First-principles data

gas-phase DEA reaction C2F2 + e⁻ → C2F⁻ + F, parent molecule: difluoroacetylene | B2GP-PLYP-D3(BJ)//ωB97X-D3(BJ) (remark: not checked against measurements) | thermodynamic threshold (T = 0 K) 2.17 eV
neutral loss of H2O on electron ionization of gaseous BH2(OH2) (products: BH2⁺ + H2O + 2 e⁻) | r2SCAN-D4//ωB97X-D3(BJ) (remark: not checked against measurements; the neutral has a lower form) | thermodynamic threshold (T = 0 K) 9.21 eV